Simulation summary

Experimentally, InP (phase not stated) has an ionisation energy of 5.69 eV (photothreshold). When a (101̄0)-oriented surface of wurtzite InP in P6₃mc, #186 (10.7 Å film) is calculated with GGA-PBE, the valence band maximum below the vacuum level is 5.04 eV.

We ran PBE0@PBE on the (100) surface of HfO2 in P42/nmc (5.3 Å film) and found that its valence band maximum below the vacuum level is 5.99 eV.

We ran r2SCAN+D3(BJ) on a 2D sheet of WMoSSe₃ in Cm, #8 (1 layer) (remark: doubtful) and found that its valence band maximum below the vacuum level is 5.40 eV.

When a (010)-oriented surface of Ta₂O₅ in Cmmm, #65 (19.5 Å film) is calculated with GGA-PBEsol, the valence band maximum below the vacuum level is 5.64 eV.